DFT results

RPBE ΔSCF on r²SCAN+rVV10 geometries run on H/Ru(0001) (1 ML, fcc hollow), O atom (in C9H24NO3Si, which has no bond to the surface; bonded to C and Si; one of 3 alike) of reacted (3-aminopropyl)triethoxysilane (turned into C9H24NO3Si (with H from the slab, with no bond to the surface)), coverage 0.63 per nm² (remark: not checked against measurements; other products may be lower; the hole is probably overscreened in this small cell) finished: core-level O 1s binding-energy shift (relative to O bonded to C and Si in gaseous APTES, after adding the adsorbate-free surface's work function) = 1.09 eV
r²SCAN+rVV10 run on dehydrated surface of amorphous SiO2 bearing strained, exposed Si centers and 1.4 free OH groups per square nanometer, reaction O-H* + SnCl4 → O-SnCl3* + HCl, 1.45 nm² cell (remark: one patch of a glass that a learned potential made; the slab has a lower form) finished: Bader partial charge on the reacting O atom in the transition-state structure = -1.43 e, Bader partial charge on the reacting H atom in the transition-state structure = 0.50 e, Bader partial charge on the reacting Sn atom in the transition-state structure = 2.19 e, Bader partial charge on the reacting Cl atom in the transition-state structure = -0.52 e
a collision-limit estimate on ωB97M(2)//PBE0-D3(BJ) run on gas-phase reaction Sn(NiPr2)4 → Sn(NiPr2)3 + NiPr2 (remark: not checked against measurements) finished: log10 of the upper limit to the high-pressure-limit rate constant (s⁻¹) at 200 °C = -0.3, log10 of the upper limit to the high-pressure-limit rate constant (s⁻¹) at 300 °C = 3.6, log10 of the upper limit to the high-pressure-limit rate constant (s⁻¹) at 400 °C = 6.3
r²SCAN+rVV10 run on clean 2×1-reconstructed Si(001) surface containing rebonded SB steps, reaction SiH3Cl(g) → SiH2Cl* + H* (dissociative adsorption) at two neighbouring rebonded atoms at a step's foot (bare Si and bare Si), 4.73 nm² cell (remark: a structure isn't fully relaxed; the steps were kept buckled, though a level form with spins is lower in some methods) finished: Si-Si bond length of the newly formed bond in the product = 2.33 Å, formed H-Si bond length in the final state (FS) = 1.49 Å
r²SCAN+rVV10 run on clean (10-10) facet of wurtzite-phase ZnO, reaction WF6 → WF5* + F* (dissociative adsorption), 1.34 nm² cell (remark: this method missed its lab check on barriers) finished: E_a from the adsorbed state = 0.37 eV, E_TS relative to separated reactants = -1.78 eV, activation energy of the reverse reaction = 0.16 eV
RPBE//rev-vdW-DF2 run on the reaction Pt(MeCp)(CH3)3* + H* → Pt(CH3)3* + MeCpH* on Si-terminated PtSi(011) (axes b < a < c), MeCpH: 1-methylcyclopentadiene (remark: this method puts whole depositions too far uphill) finished: reaction energy with each species adsorbed separately = -1.63 eV
PBE0-D3(BJ)/SMD//B3LYP-D4 run on Ge-Ge bond-breaking step in germanium etching by aqueous F⁻ (cluster model GeH2(OH)-GeH3), 3 further explicit waters, etchant at 1 mol/L, associative path (remark: this method missed its lab check) finished: G_rel of the product complex (25 °C, reference: infinitely separated reactants) = 53.7 kJ mol⁻¹
DD-r²SCAN run on HfO4Zr in Pc, tungsten–fluorine defect pair (W(Hf)–F(O)), an ordered alloy, in its lowest form at each charge (remark: not checked against measurements) finished: relaxation volume in charge state -1 with the Fermi level at the valence band maximum = 5.1 Å³, charge-state -1 relaxation volume, Fermi level pinned to the conduction band edge = 3.0 Å³
r²SCAN-D4//ωB97X-D3(BJ) run on the gas-phase dissociative ionization e⁻ + Nb(OMe) → Nb + OCH3⁺ (rearranged) + 2 e⁻ (remark: not checked against measurements) finished: thermochemical reaction threshold ΔE(0 K) = 11.51 eV
LAK on r²SCAN geometries run on amorphous phase of In-Ga-Zn-O with 2:3:1 cation stoichiometry, Ga atom (neighbours O at 1.95, 1.97, 1.97, 1.98, 2.02 and 2.07 Å; nearest metal Ga at 2.84 Å; 3.64 Å from the defect) at an O vacancy (charge +2; the missing O was bonded to 1 In and 2 Ga; nearest metals In at 2.1 Å, Ga at 2.3 Å, Ga at 2.5 Å, Ga at 2.6 Å and Ga at 3.5 Å) (remark: such values missed their lab check; a learned potential made the glass; the sign means little, as η is near 1) finished: gallium-71 quadrupolar coupling C_Q = -6.2 MHz, quadrupole asymmetry parameter η = 0.85
harmonic transition-state theory on optB88-vdW//rev-vdW-DF2 run on step H2* + F* → HF* + H* on the (111) facet of Ir (remark: the same calculation in rev-vdW-DF2 missed its lab check on barriers; a stray imaginary mode, so a lower structure may lie near; no saddle was found on the path) finished: log10 of the forward rate constant in s⁻¹ at 200 °C, per site at unit coverages = 13.0, log10 of the forward rate constant in s⁻¹ at 300 °C, per site at unit coverages = 13.1, log10 of the forward rate constant in s⁻¹ at 400 °C, per site at unit coverages = 13.1, log10(k_rev/s⁻¹) at 300 °C, per site at unit coverages = 8.6
LAK on r²SCAN geometries run on amorphous phase of In-Ga-Zn-O with 1:3:2 cation stoichiometry, Ga atom (neighbours O at 1.88, 1.88, 1.95 and 2.02 Å; H at 1.71 Å; nearest metal In at 3.01 Å; 1.71 Å from the defect) at an O vacancy holding one H (charge +1; as H on metal; the missing O was bonded to 1 In and 2 Ga; nearest metals Ga at 1.8 Å, In at 2.1 Å, Ga at 2.8 Å, Ga at 3.2 Å and Ga at 3.2 Å) (remark: such values missed their lab check; a learned potential made the glass) finished: gallium-71 quadrupolar coupling C_Q = 24.9 MHz, quadrupole asymmetry parameter η = 0.33
rev-vdW-DF2 run on (0001) face of beta-Si3N4 carrying 6.0 NH2 sites and 6.0 NH sites per nm², band of the antisymmetric deformation of SiH3 bonded to N (2 modes per cell) at the reacting site after the step N-H* + SiH3(NiPr2) → N-SiH3* + HNiPr2, 1.5 nm² cell (remark: not checked against measurements; the product may have lower forms) finished: IR intensity per cell from the dynamic dipole normal to the surface = 92 km/mol
r²SCAN+rVV10 run on non-polar orthorhombic (Pbcn) HfO2 with Sr on 6.25% of the cation sites and compensating vacancies on 3.12% of the O sites, with the dopants filling adjacent cation planes in turn, normal to the polar phase's b axis, stress-free, Hf30Sr2O62 cell finished: effective number of nearest neighbors of Sr = 5.8, average first-shell bond length of Sr = 2.459 Å, effective number of nearest neighbors of Hf = 5.7, average first-shell bond length of Hf = 2.078 Å, effective number of nearest neighbors of O = 2.8, average first-shell bond length of O = 2.082 Å
PBEsol on r²SCAN geometries run on N3Nb4 in I4/mmm, aluminum at an interstitial site (remark: not checked against measurements) finished: dissolution energy of Al, referenced to bulk Al = 4.77 eV
DFT (r2SCAN) run on amorphous Ga2O3, Ga atom (with a share of the trapped electrons; neighbours O at 1.95, 1.97, 1.98 and 2.21 Å; nearest metal Ga at 2.51 Å; 3.36 Å from the defect) at interstitial H (charge -1; as a hydroxyl; nearest metals Ga at 2.4 Å, Ga at 2.6 Å, Ga at 2.7 Å, Ga at 2.8 Å and Ga at 2.9 Å) (remark: a learned potential made the glass; metals trap two of the electrons, and in HSE06 such forms are almost never as stable as charge +1; includes a lasting rearrangement of the glass) finished: change in atomic-sphere s occupancy Δn_s (same atom, with the defect minus without) = 0.09
PBEsol ΔSCF on HSE06 geometries run on amorphous Al2O3 on amorphous InGaZn4O7, O atom (bonded to 1 H at 0.96 Å, 1 Al at 1.90 Å and 1 In at 2.26 Å; bonded to the added H; 1.2 Å into the amorphous Al2O3 from the interface) at an O vacancy with added 2 H (charge +2; 0.1 Å into the amorphous Al2O3 from the interface) in a stack (remark: atoms' shifts narrowly missed their lab check; one small model of the interface; includes a wider rearrangement of the stack; atoms move off their sites; includes this model's interface dipole) finished: O 1s binding energy shift relative to the average inside the defect-free amorphous InGaZn4O7 = 1.82 eV, initial-state O 1s CLS vs. the mean line of the defect-free a-InGaZn4O7 interior = 0.66 eV, core-hole screening part of the oxygen 1s XPS peak shift from the mean position inside the defect-free amorphous InGaZn4O7 layer = 1.16 eV
scalar-relativistic Hartree-Fock run on isolated system of one neutral phosphorus atom and one neutral zirconium atom, lowest electronic state found, relative to the separate atoms (remark: not checked against measurements) finished: two-body interaction energy at 1.8 Å separation = 2.555 eV, two-body interaction energy at 2 Å separation = 0.047 eV
r²SCAN on r²SCAN+rVV10 geometries run on Si40O40N18C10H14 model of amorphous SiOCN with 11 at.% hydrogen, one NO molecule, at one cell's lowest site, centred 3 Å from the nearest atom of the undisturbed glass, closest contact O to H 2.45 Å (remark: not checked against measurements; the glass is a bond-switching model; the search can miss sites where the gas takes an electron or reacts) finished: incorporation energy E_inc (free-gas reference, negative means bound) = -0.15 eV
ωB97X-D3(BJ) run on the product complex of the gas-phase ligand exchange Ir(EtCp)(chd) + Al(CH3)3 → Ir(CH3)(chd) + Al(EtCp)(CH3)2, singlet; chd: 1,3-cyclohexadiene finished: ΔS(298 K, 1 bar) relative to separated reactants = -194.5 J/(mol K), Ir–Al bond length (additional bond between the reactants) = 2.47 Å, Ir-Al Mayer bond order (extra bond between the reactants) = 0.51, sum of Hirshfeld atomic charges Σq over the fragment from reactant 1 = 0.19 e
B2GP-PLYP-D3(BJ)//ωB97X-D3(BJ) run on electron-impact dissociative attachment of ReO2H gas forming ReO2 and H⁻ (remark: not checked against measurements; a ground state's spin is unsure) finished: thermochemical reaction threshold ΔE(0 K) = 2.75 eV
DFT (r2SCAN) run on wurtzite GaN in P6_3mc, arsenic substitutional on gallium, net spin 0 μB at charge +2 and 1 μB at charge +1 (remark: one charge is never the lowest (negative U); such values missed their lab check) finished: reorganization energy in charge state +2, from the optimized geometry of charge state +1 = 1.23 eV, mean number of phonons emitted (Huang–Rhys factor) on relaxing in charge state +2 from the charge +1 geometry = 19, effective mode energy in charge state +2, one-dimensional +2/+1 configuration coordinate = 64 meV, effective mode energy in charge state +1, one-dimensional +2/+1 configuration coordinate = 42 meV, PL FWHM (0 K, hole capture, initial charge +1) = 0.62 eV
r²SCAN+rVV10 run on wurtzite-type Al0.67Sc0.33N(0001) capacitor with Si-terminated CoSi2(111) electrodes at zero bias, 8 cation planes thick, ordered alloy with zigzag chains of the rarer cation, fluorite-type CoSi2 strained to fit the film, abrupt single-domain model, at the interface that the polarization points away from (remark: not checked against measurements; an electrode reconstructed) finished: number of contacts per unit area between film Al and electrode Si atoms = 3.6 per nm², minimum Al(film)–Si(electrode) interatomic distance d_min = 2.55 Å, avg. contact length, film Al to electrode Si = 2.68 Å, number of contacts per unit area between film Sc and electrode Co atoms = 4.8 per nm², minimum Sc(film)–Co(electrode) interatomic distance d_min = 2.73 Å, avg. contact length, film Sc to electrode Co = 3.00 Å
rev-vdW-DF2 run on single P-for-Si substitution 0.5 Å deep in the Si/Ti-terminated C54-TiSi2(131) slab, axes a < b < c finished: P height above the topmost atoms of the clean surface = -0.52 Å, P off-centering distance = 0.05 Å, shortest P–Ti distance = 2.49 Å, shortest P–Si distance = 2.51 Å, net Bader charge of P = -1.02 e, largest atomic displacement in the host lattice = 0.13 Å